DFT results

B at the (11-21)[1-100] symmetric tilt grain boundary in hcp Ru, 1.19 solute atoms per nm²; r2SCAN meta-GGA (remark: this method missed its lab check); segregation energy from its most stable site in bulk Ru (negative if bound) (most stable site): -0.35 eV
splitting of a free, rearranged GeBrI3⁺ ion into neutral GeI3 and a singly charged bromine cation; ωB97M-V//ωB97X-D3(BJ) (remark: not checked against measurements); dissociation energy at 0 K: 5.29 eV
polar orthorhombic (Pca21) HfO2 with Mg on 3.12% of the cation sites and compensating vacancies on 1.56% of the O sites, (111) film at +2% biaxial strain, one quasi-random Hf31MgO63 cell, single domain, axis 1 the long one and 3 along the polarization as counted from fluorite; DFT (PBEsol) (remark: not checked against measurements); elastic constant C44: 76 GPa; elastic constant C55: 63 GPa; elastic constant C66: 103 GPa
hydroxylated α-Al2O3(0001) termination with 15.3 μ-OH/nm²; PBEsol ΔSCF on r2SCAN+rVV10 geometries (remark: its calibration, in a metal, may not carry over); core-level Al 2p3/2 binding energy (interior line, about 4 Å deep, from the vacuum level, calibrated to one measured line): 77.28 eV
single substitutional B impurity in the surface plane of Ta(110), B relaxes off the site; r2SCAN+rVV10 on rescaled rev-vdW-DF2 geometries (remark: the same calculation in rev-vdW-DF2 missed its lab check on pure metals); substitution energy (B taken from gaseous BH3 minus 3/2 H2, Ta returned to solid Ta): -0.48 eV; segregation energy (from the like site 4.6 Å deep, negative if this site is favored): -1.25 eV
reaction AlI3* + CoCl2* → AlClI3* + CoCl* on the Al/Co-terminated CoAl(110) surface; harmonic transition-state theory on optB88-vdW//rev-vdW-DF2 (remark: the same calculation in rev-vdW-DF2 missed its lab check on barriers; the program warned about an electronic state; close to its periodic image, so may depend on the cell's size; only an estimate, as no saddle converged); log10 of the backward rate constant in s⁻¹ (300 °C, per site at unit coverages): 11.9
a-In-Zn-O (cation ratio In:Zn = 1:3), O atom (bonded to 2 In and 2 Zn at 1.90 to 2.19 Å), defect-free, quenched sample 2; r2SCAN meta-GGA (remark: such values missed their lab check; a learned potential made the glass); quadrupole coupling C_Q of ¹⁷O: 2.54 MHz; field-gradient asymmetry η: 0.65
Hf(NMe2)4 adsorbed on chlorinated rutile TiO2(110), with 2.6 terminal Cl and 2.6 bridging Cl per nm², coverage 0.87 per nm², reacted: its Hf on 2 Cl and 1 O, rearranged, and in the adsorbate 1 Hf-N bond opened and 1 N-N bond formed; rev-vdW-DF2//r2SCAN+rVV10 (remark: not checked against measurements; electrons probably enter the slab's conduction band, so it's sensitive to the cell and method; depends on the slab's thickness; other products may be lower); reactive adsorption energy from the gas (negative if exothermic): -1.89 eV
amorphous In-Ga-Zn oxide (In:Ga:Zn = 2:1:1), O atom (bonded to 2 In and 2 Ga; 3.42 Å from the defect) at interstitial H (charge -1; as a hydroxyl; nearest metals In at 2.8 Å, In at 2.8 Å, In at 2.9 Å, In at 3.0 Å and In at 3.1 Å); HSE06 on r2SCAN geometries (remark: such values missed their lab check; a learned potential made the glass; it may ionize in a larger cell; metals trap two of the electrons, and in HSE06 such forms are almost never as stable as charge +1; includes a lasting rearrangement of the glass); quadrupole coupling C_Q of ¹⁷O: -2.84 MHz
gas-phase reaction Al(OH) → Al + OH; a collision-limit estimate on CCSD(T)//PBE0-D3(BJ) (remark: not checked against measurements); log10 of an upper bound on the high-pressure rate constant in s⁻¹ (200 °C): -43.7; log10 of an upper bound on the high-pressure rate constant in s⁻¹ (300 °C): -33.3; log10 of an upper bound on the high-pressure rate constant in s⁻¹ (400 °C): -26.0
3C-SiC (F-43m, no. 216), nickel-for-silicon substitution (NiSi), net spin 0 μB at charge +2 and 1 μB at charge +1; r2SCAN meta-GGA (remark: this method missed its lab check); transition level above valence band (+2/+1): 0.01 eV; transition level below conduction band (+2/+1): 1.71 eV
thermal ALD of Rh on Rh(111) from Rh(MeCp)(chd), then CH3OH, doses: 10 Pa for 2 s then 100 Pa for 10 s, with 5 s purges, chd: 1,3-cyclohexadiene; a mean-field microkinetic model on RPBE//rev-vdW-DF2 (worse than guessing on published processes) (remark: this model missed its lab check; the model has no sink for the precursor's carbon, so any that stays limits growth; no growth of Rh; that may be false, as this functional puts deposition too far uphill); net Rh growth per cycle (100 °C): 0.00 atoms/nm²; net Rh growth per cycle (200 °C): 0.00 atoms/nm²; net Rh growth per cycle (300 °C): 0.00 atoms/nm²; net Rh growth per cycle (400 °C): 0.00 atoms/nm²
hydrogen interstitial (H_i) in a-In-Ga-Zn-O with In:Ga:Zn = 4:2:3, charge +1, as a hydroxyl whose O is bonded to Zn at 2.02 Å, In at 2.21 Å, Zn at 2.26 Å, with the next O 2.37 Å from H; r2SCAN meta-GGA (remark: a learned potential made the glass; this method's wavenumbers just missed their lab check); harmonic O-H stretch wavenumber: 3670 cm-1; O-H bond length: 0.970 Å; Bader charge of H: 0.60 e
gaseous Co(CO)(NO)(N2), name: carbonyl(dinitrogen)(nitrosyl)cobalt; r2SCAN-D4//ωB97X-D3(BJ) (remark: not a one-electron transition, so may not be a spectrum's first strong band); vertical ionization energy: 7.88 eV
gaseous CrBr2, name: chromium dibromide; r2SCAN-D4//ωB97X-D3(BJ) (remark: not checked against measurements); vertical ionization energy: 9.08 eV; adiabatic ionization energy: 9.01 eV; vertical electron affinity: 2.41 eV; adiabatic electron affinity: 2.72 eV
hydroxylated (-111) face of monoclinic-phase HfO2 with singly coordinated OH at 2.3 nm⁻² and bridging OH at 2.3 nm⁻², band of the symmetric C-H stretch of CH3 bonded to Si (the lower in wavenumber of 2 such; one mode per cell) at the reacting site after the step O-H* + SiMe2(NMe2)2 → O-SiMe2(NMe2)* + HNMe2, 1.3 nm² cell; DFT (PBEsol) (remark: the product may have lower forms); mean length of the stretching bonds: 1.110 Å